First-principles data

At the r2SCAN + spin-orbit coupling level, As3Co2Mn3Rh in #38 shows a μ_orb of Co (spins ∥ a) of 0.034 μB and a Co orbital magnetic moment (spin quantization axis along b) of 0.040 μB.

According to r2SCAN meta-GGA, AgCuSe (copper silver selenide) in #62 has a closest Cu–Se contact distance of 2.37 Å and a closest Ag–Se contact distance of 2.63 Å.